TiAl3-type Pt3V, Ni at the Pt position (Ni_Pt) (site 1 of 2), sublattice concentration 1/24 by SevenNet-0 (machine-learned potential) => substitution energy 0.2 eV
Sn4TaSe10 in P-3m1, no. 164, Te at the Se position (Te_Se) (site 2 of 5), sublattice concentration 1/30 by r2SCAN-L (remark: doubtful: it includes the strain energy of another functional's geometry) => substitution energy 0.6 eV
BiIn3Se6 in P21/m, Sn substituting for In (site 2 of 3), 1 in 12 by r2SCAN+rVV10 (remark: doubtful: it includes the strain energy of another functional's geometry) => substitution energy 1.0 eV
MAX-phase GaTa2C, As at the Ga position (As_Ga), sublattice concentration 1/8 by SOGGA11 (remark: doubtful: it includes the strain energy of another functional's geometry) => substitution energy 0.2 eV